Simulation summary

Formula, Space group, Case, Method, Remark, Substitutional energy [eV]
HfSiO4, I41/amd, "N substituting for O, 1 in 24", DFT-r2SCAN, doubtful: it includes the strain energy of another functional's geometry, 5.3